When InAgZn (P-6m2, hexagonal) is calculated with PET-MAD-S 1.6 (machine-learned potential) (remark: without LO-TO splitting), the highest optical phonon frequency at Γ is 165 cm^-1.
When Ti6C5 (C2/m) is calculated with MACE-MPA-0 (machine-learned potential) (remark: without LO-TO splitting), the highest optical phonon frequency at Γ is 709 cm^-1.
We ran r2SCAN+D3(BJ) on SnCl3Br (Pmn2_1, orthorhombic) (remark: without LO-TO splitting) and found that its highest optical phonon frequency at Γ is 387 cm^-1.
We ran DFT-PBEsol on Cu2InGaSe4 (I-4, tetragonal) (+2% uniaxial strain along [110], other dimensions held) (remark: without LO-TO splitting) and found that its highest optical phonon frequency at Γ is 225 cm^-1.
When ZrAuCd4 (P6/mmm, hexagonal) is calculated with hybrid DFT (HSE06) (remark: without LO-TO splitting), the highest optical phonon frequency at Γ is 166 cm^-1.
We ran SevenNet-l3i5 (machine-learned potential) on V2Pt3Zn (P4/mmm) (remark: without LO-TO splitting) and found that its highest optical phonon frequency at Γ is 275 cm^-1.
We ran DFT-PBEsol on In2AlNSb2 (P3m1, trigonal) (remark: without LO-TO splitting) and found that its highest optical phonon frequency at Γ is 667 cm^-1.
We ran PET-OMAD-S (machine-learned potential) on GaAl3N3As (P3m1, trigonal) (-1.6% biaxial strain in the (0001) plane) (remark: without LO-TO splitting) and found that its highest optical phonon frequency at Γ is 695 cm^-1.
We ran PET-MAD-S 1.6 (machine-learned potential) on Au4Se4IBr3 (P1) (remark: without LO-TO splitting) and found that its highest optical phonon frequency at Γ is 240 cm^-1.
When Ti4IrAg (P4/mmm, tetragonal) (at 8 GPa) is calculated with DFT-PBEsol (remark: without LO-TO splitting), the highest optical phonon frequency at Γ is 361 cm^-1.
We ran hybrid DFT (HSE06) on Cu2NiSiO4 (P2/m) (+1.6% uniaxial strain along [001], other dimensions held) (remark: without LO-TO splitting) and found that its highest optical phonon frequency at Γ is 774 cm^-1.
We ran DFT-PBEsol on L12 TaCo3 (-0.75% biaxial strain in the (001) plane) (remark: without LO-TO splitting) and found that its highest optical phonon frequency at Γ is 272 cm^-1.